one-shot HSE06 on r2SCAN+rVV10 orbitals and geometries gives a slab model of the antipolar orthorhombic Pbca Hf0.5Zr0.5O2 (211) surface (free-standing, 5 cation layers) (orientation given for a 10.0 Å × 5.2 Å × 5.1 Å cell, alternating hafnium and zirconium planes, biaxial strain ε = -3%, bare surfaces) (remark: not checked against measurements) a surface energy σ (mean of both faces, relative to the equally strained crystal) of 1.01 J/m^2, an energy relative to the unstrained bulk monoclinic (P21/c) phase of 407.9 meV per cation and a ΔE_bulk of the parent crystal at the same strain vs. the strain-free m-phase (P21/c) of 140.7 meV per cation.
PBEsol on r2SCAN+rVV10 geometries predicts that a free-standing (111) film of 10 cation layers cut from polar orthorhombic (Pca21) HfO2 (polar axis c, with 1 × (F⁻ added on the positive face and O replaced by F on the negative face) per 45 Å² cell) (remark: not checked against measurements) has a surface energy σ (mean of both faces, relative to the crystal and free HF and H2O at 0 K) of 0.85 J/m^2, a total energy referenced to the monoclinic (P21/c) bulk crystal and isolated HF and H2O at T = 0 K of 178.7 meV per cation, a total energy of the corresponding bulk phase relative to the bulk m-phase (P21/c) of 60.0 meV per cation, a surface charge-pair formation energy E_f with respect to the clean film (per pair, HF in, H2O out, favorable if negative) of -4.253 eV and a vacuum level on the side the polarization points toward minus that on the opposite side of 0.87 eV.
r2SCAN+rVV10 gives a free-standing 4-cation-layer (0001) slab of hexagonal P-3m1 La2O3 (indexed on a 3.9 × 3.9 × 6.1 Å cell, 2×2 supercell, 3 O per face replaced by NH, per 53 Å² cell) (remark: not checked against measurements) a surface energy σ (mean of both faces, relative to the crystal and free NH3 and H2O at 0 K) of 2.52 J/m^2, an energy relative to the bulk hexagonal (P-3m1) phase and free NH3 and H2O at 0 K of 1048.8 meV per cation and a reaction energy ΔE per replacement of O with NH on the pristine film, consuming NH3 and releasing H2O (negative if favourable) of 1.715 eV.
one-shot HSE06 on r2SCAN+rVV10 orbitals and geometries gives a slab model of the antipolar orthorhombic Pbca ZrO2 (100) surface (free-standing, 6 cation layers) (Miller indices referred to a 10.1 × 5.3 × 5.1 Å cell, clean surface) (remark: not checked against measurements; it may have no barrier to the lower form; only metastable) a surface energy σ (mean of both faces) of 1.75 J/m^2 and a relative energy ΔE referenced to monoclinic P21/c bulk of 543.1 meV per cation.
r2SCAN on r2SCAN+rVV10 geometries predicts that a (001) slab in vacuum with 4 cation layers cleaved from bulk α-PbO2-type GeO2 (space group Pbcn) (Miller indices referred to a 4.3 × 5.3 × 4.8 Å cell, clean surface) (remark: not checked against measurements) has a surface energy σ (mean of both faces) of 1.42 J/m^2 and an energy difference ΔE relative to the bulk tetragonal rutile (P42/mnm) phase of 616.1 meV per cation.